DFT results

* WRh₃(100) slab in I4/mmm, no. 139, thickness t = 9.5 Å: r2SCAN near-Fermi-level density of states (DOS, window half-width ≈ 0.2 eV) 0.832 states/eV per atom
* CaScTaIr₂(100) slab in I4̄m2, no. 119, thickness t = 4.3 Å: r2SCAN+rVV10 near-Fermi-level density of states (DOS, window half-width ≈ 0.2 eV) 0.974 states/eV per atom
* Au₂Al, slab model of the (110) surface, t ≈ 10 Å, outermost Au atoms replaced with Cu: r2SCAN near-Fermi-level density of states (DOS, window half-width ≈ 0.2 eV) 0.254 states/eV per atom
* CuAl2-type Cr₂B(101) slab, thickness t = 6.5 Å: HSE06 near-Fermi-level density of states (DOS, window half-width ≈ 0.2 eV) 0.503 states/eV per atom
* hcp Ti(101̄1) slab, thickness t = 11.0 Å: r2SCAN near-Fermi-level density of states (DOS, window half-width ≈ 0.2 eV) 1.550 states/eV per atom
* Mg₃RuPd₂Sn₃(101̄0) slab in P6̄2m, no. 189, thickness t = 13.1 Å: HSE06 near-Fermi-level density of states (DOS, window half-width ≈ 0.2 eV) 0.452 states/eV per atom
* Ca2LaGa6 in P6/mmm: PBEsol near-Fermi-level density of states (DOS, window half-width ≈ 0.2 eV) 0.531 states/eV per atom, polycrystalline shear modulus in the Voigt-Reuss-Hill approximation 39.98 GPa, aggregate Young's modulus Y (VRH) 97.38 GPa, second-order elastic constant C11 140.2 GPa, second-order elastic constant C12 37.27 GPa, second-order elastic constant C13 34.54 GPa
* BaAl₂Si₂ in I4/mmm, no. 139: HSE06 near-Fermi-level density of states (DOS, window half-width ≈ 0.2 eV) 0.200 states/eV per atom
* Ta2Nb2CN in P3m1, (11-20) surface, 9.3 Å film: HISS near-Fermi-level density of states (DOS, window half-width ≈ 0.2 eV) 0.401 states/eV per atom
* PtGe₂(111) slab in Fm3̄m, no. 225, thickness t = 10.4 Å: PBEsol near-Fermi-level density of states (DOS, window half-width ≈ 0.2 eV) 0.401 states/eV per atom
* Mg₂In₇(0001) slab in P3̄1m, no. 162, thickness t = 21.9 Å: r2SCAN (remark: doubtful: the k-mesh, or the interpolation on it, may be too coarse) near-Fermi-level density of states (DOS, window half-width ≈ 0.2 eV) 0.336 states/eV per atom
* Zr₅Ti₄Ir₄(101) slab in I4/m, no. 87, thickness t = 7.9 Å: HSE06 near-Fermi-level density of states (DOS, window half-width ≈ 0.2 eV) 0.598 states/eV per atom
* HfN in P6₃/mmc, no. 194: r2SCAN near-Fermi-level density of states (DOS, window half-width ≈ 0.2 eV) 0.252 states/eV per atom
* Nb₂VC₂(001) slab in C2/m, no. 12, thickness t = 16.5 Å: v2-sregTM near-Fermi-level density of states (DOS, window half-width ≈ 0.2 eV) 0.572 states/eV per atom
* La3Pt2Cu4 in C2/m, (110) surface, 7.9 Å film: WC near-Fermi-level density of states (DOS, window half-width ≈ 0.2 eV) 0.623 states/eV per atom
* Sr₆AlSb₂(101̄0) slab in P6̄2m, no. 189, thickness t = 7.5 Å: PBEsol near-Fermi-level density of states (DOS, window half-width ≈ 0.2 eV) 0.559 states/eV per atom